When a neutral Zr self-interstitial in Zr4GaSi [I422, #97] (24-atom cell, from the pure elements) is calculated with DFT-LDA (remark: doubtful: it includes the strain energy of another functional's geometry), the energy of formation is 3.65 eV.
When a neutral Mo vacancy (site 2 of 2) in MoRuRhCo [Pm] (32-atom cell, from the pure elements) is calculated with HSE06 hybrid DFT (remark: doubtful: it includes the strain energy of another functional's geometry), the energy of formation is -4.00 eV.
When a neutral N monovacancy in ScTiN [Pnma, #62] (24-atom cell, from the pure elements) is calculated with DFT (PBEsol), the energy of formation is 4.70 eV.
We ran r2SCAN meta-GGA on a neutral Tl vacancy (5-fold site) in Tl2Se2O5 [P1] (27-atom cell, from the pure elements) and found that its energy of formation is 2.44 eV.
We ran PET-OMAD-S (machine-learned potential) on a neutral Zr-on-Pd antisite defect in ZrPdIn5 [P4/mmm, #123] (28-atom cell, from the pure elements) and found that its energy of formation is 1.67 eV.
When a neutral Sc-on-Al antisite defect in L12 ScAl3 (32-atom cell, Sc-rich) is calculated with DFT (PBEsol), the energy of formation is 0.05 eV.
When a neutral Ge self-interstitial in Sc3Ge4 [Cmcm, #63] (42-atom cell, Ge-rich) is calculated with PET-OMAD-S (machine-learned potential), the energy of formation is 1.50 eV.
When a neutral Au monovacancy in Sc4AuAg2In [R-3m, #166] (32-atom cell, from the pure elements) is calculated with r²SCAN+SOC (remark: doubtful: it includes the strain energy of another functional's geometry), the energy of formation is 2.90 eV.
We ran rVV10 on a neutral Te monovacancy (site 1 of 3) in SbGaTe3 [P-1, #2] (30-atom cell, from the pure elements) and found that its energy of formation is 1.21 eV.
When a neutral As-on-Ga antisite defect (site 3 of 5) in Ga5AlAs3Sb3 [P3m1, #156] (48-atom cell, from the pure elements) is calculated with r2SCAN meta-GGA (remark: doubtful), the energy of formation is 1.72 eV.
We ran HSE06 hybrid DFT on a neutral Co monovacancy (4-fold site) in MgCo6SbAs3 [P-6m2, #187] (33-atom cell, from the pure elements) (remark: doubtful: it includes the strain energy of another functional's geometry) and found that its energy of formation is -0.30 eV.
We ran SG4 on a neutral S monovacancy (site 3 of 3) in Ba2ThCu2S5 [C2/m, #12] (30-atom cell, from the pure elements) (remark: doubtful: it includes the strain energy of another functional's geometry) and found that its energy of formation is 4.18 eV.
When a neutral In monovacancy (site 1 of 5) in In5AlN5As [P1, #1] (24-atom cell, from the pure elements) is calculated with r²SCAN+D3(BJ) (remark: doubtful: it includes the strain energy of another functional's geometry), the energy of formation is 2.02 eV.
When a neutral Pd vacancy in CaPdAu [C2/m] (36-atom cell, from the pure elements) is calculated with r2SCAN meta-GGA, the energy of formation is 1.74 eV.
We ran r²SCAN+SOC on a neutral Kr interstitial in TlSnCl3 [P-1] (30-atom cell, from the pure elements) (remark: doubtful: it includes the strain energy of another functional's geometry) and found that its energy of formation is 1.08 eV.
When a neutral N-on-S antisite in PbC2N2S2 [C2/c] (28-atom cell, from the pure elements) is calculated with SevenNet-l3i5 (machine-learned potential), the energy of formation is 1.41 eV.
When a neutral Mg monovacancy in SrMg4Ge3 [P4/mmm, #123] (32-atom cell, from the pure elements) is calculated with MACE-MPA-0 (machine-learned potential), the energy of formation is 0.98 eV.
When a neutral Tl-on-K antisite in KTlS [P21/m] (36-atom cell, from the pure elements) is calculated with DFT (PBEsol), the energy of formation is 1.35 eV.
We ran r2SCAN meta-GGA on a neutral Au vacancy in Ca2Ir3AuGe4 [P-4m2] (40-atom cell, from the pure elements) and found that its energy of formation is -0.01 eV.
We ran DFT-LDA on a neutral S monovacancy in In3GaTe3S [Cm, #8] (32-atom cell, from the pure elements) (remark: doubtful: it includes the strain energy of another functional's geometry) and found that its energy of formation is 2.40 eV.
We ran PET-OMat-S (machine-learned potential) on a neutral Mo vacancy (site 2 of 2) in Ta2Mo2S7Te [P3m1] (36-atom cell, from the pure elements) (remark: doubtful: it includes the strain energy of another functional's geometry) and found that its energy of formation is 6.03 eV.
We ran r²SCAN+SOC on a neutral Ga-on-Rh antisite defect in VRh2Ga [P4/mmm, #123] (32-atom cell, from the pure elements) and found that its energy of formation is 1.10 eV.
We ran DFT (PBEsol) on a neutral Se monovacancy (site 2 of 4) in Hg3Zn5S4Se4 [Pm, #6] (32-atom cell, from the pure elements) and found that its energy of formation is 1.73 eV.
When a neutral Si monovacancy (site 2 of 2) in TaTi3Si2Ge2 [Pmm2, #25] (32-atom cell, from the pure elements) is calculated with DFT (PBEsol), the energy of formation is 2.44 eV.
We ran HSE06 hybrid DFT on a neutral Sn-on-Ca antisite defect (next to 12 Au and 4 Sn) in Ca3Au8Sn3 [P-1, #2] (28-atom cell, from the pure elements) (remark: doubtful: it includes the strain energy of another functional's geometry) and found that its energy of formation is 2.44 eV.
We ran r2SCAN meta-GGA on a neutral S vacancy (next to 4 Sc) in YSc4CuS8 [R3m] (28-atom cell, from the pure elements) and found that its energy of formation is 4.91 eV.
When a neutral Zn monovacancy (5-fold site) in La3ScZn4 [P4/mmm, #123] (32-atom cell, from the pure elements) is calculated with HSE06 hybrid DFT (remark: doubtful: it includes the strain energy of another functional's geometry), the energy of formation is 1.39 eV.
We ran HSE06 hybrid DFT on a neutral As-on-P antisite in Rb2AsP2 [Fmmm] (50-atom cell, from the pure elements) (remark: doubtful: it includes the strain energy of another functional's geometry) and found that its energy of formation is 0.02 eV.
We ran HSE06 hybrid DFT on a neutral Nb monovacancy in CaNb2Ir2 [I4/mmm, #139] (25-atom cell, from the pure elements) (remark: doubtful: it includes the strain energy of another functional's geometry) and found that its energy of formation is 2.94 eV.
When the neutral O interstitial in ZrTa2AlC2 [P63/mmc, #194] (48-atom cell, from the pure elements) is calculated with r²SCAN+rVV10 (remark: doubtful: it includes the strain energy of another functional's geometry), the energy of formation is -3.97 eV.
We ran PET-OMat-S (machine-learned potential) on a neutral Ni monovacancy (site 4 of 4) in MgZr3Ni8 [Cm, #8] (36-atom cell, from the pure elements) and found that its energy of formation is 2.21 eV.
When a neutral Ta-on-Mo antisite defect (next to 2 Mo and 6 W) in TaW8Mo3 [C2/m, #12] (36-atom cell, from the pure elements) is calculated with r2SCAN meta-GGA, the energy of formation is -0.45 eV.